Within PBE0@PBE, wurtzite ZnS(10-10) in P63mc, No. 186 (10.0-Å-thick slab) is found to have an E_vac − E_CBM of 3.1 eV. As measured, ZnS (cubic, F-43m) has an electron affinity of 3.9 eV (298 K).